We ran vdW-DF-cx on the (010) surface plane of Bi2ScS4Cl (space group C2/m, monoclinic) (9.8 Å thick) and found that its electron affinity is 4.77 eV.

When the (001) surface plane of TiBaO3 (space group C2/m, monoclinic) (6.0 Å thick) is calculated with HISS+SOC, the electron affinity is 1.57 eV. Experiment gives TiBaO3 (P4mm) an electron affinity of 3.82 eV.

We ran mBEEF on a two-dimensional (2D) nanosheet of V2O5 (space group C2/m, monoclinic) (2 ML) and found that its electron affinity is 7.00 eV. As measured, V2O5 (Pmmn) has an electron affinity of 6.46 eV.

We ran rev-vdW-DF2 on a neutral S-on-Se antisite (site 2 of 2) in a sheet of Zr3S2Se4 (27-atom cell) and found that its electron affinity is 5.39 eV.

When the (100) surface plane of SnHgNa2Se4 (space group I-4, tetragonal) (13.5 Å thick) is calculated with DFT-PBEsol, the electron affinity is 4.23 eV.

We ran optB86b-vdW on the (101) surface plane of cristobalite-type GeO2 (space group P4_12_12, tetragonal) (12.3 Å thick) and found that its electron affinity is 5.24 eV.

When a sheet of CoSeBr (space group C2/m) (4 layers) is calculated with rVV10, the electron affinity is 4.96 eV.

We ran BLYP+D3(BJ) on the (11-20) surface plane of AlGa2InP4 (space group P3m1, trigonal) (9.8 Å thick) and found that its electron affinity is 3.37 eV.